Computed values

compound; space group; functional; result
CsCu2F5; P21/c; r2SCAN+U; "maximum local spin magnetic moment μ_spin within a sphere 0.81 μ_B; average spin splitting in the highest 1 eV of occupied states 0.013 eV; mean spin splitting ⟨ΔE_s⟩ of the empty bands (lowest 1 eV) 0.008 eV; energy of the lowest competing magnetic order relative to the lowest altermagnetic order 2.0 meV per magnetic atom"
Mg14CrCu; P-6m2; r2SCAN meta-GGA; maximum local spin magnetic moment μ_spin within a sphere 4.10 μ_B
Sc3Ti; Imm2; r2SCAN meta-GGA; maximum local spin magnetic moment μ_spin within a sphere 1.45 μ_B
Y2GeRuO8; C2; r2SCAN meta-GGA; maximum local spin magnetic moment μ_spin within a sphere 0.86 μ_B
Cr3SiB4; Pmmm; r2SCAN meta-GGA; maximum local spin magnetic moment μ_spin within a sphere 1.62 μ_B
NbMn4Ru; F-43m; r2SCAN meta-GGA; "maximum local spin magnetic moment μ_spin within a sphere 2.61 μ_B; average spin splitting in the highest 1 eV of occupied states 0.119 eV; mean spin splitting ⟨ΔE_s⟩ of the empty bands (lowest 1 eV) 0.12 eV; energy of the lowest competing magnetic order relative to the lowest altermagnetic order 0.7 meV per magnetic atom"
CsAcMnSe3; Cmcm; r2SCAN+rVV10; maximum local spin magnetic moment μ_spin within a sphere 4.20 μ_B
BaCuCrSe3; P21/m; r2SCAN meta-GGA; maximum local spin magnetic moment μ_spin within a sphere 2.96 μ_B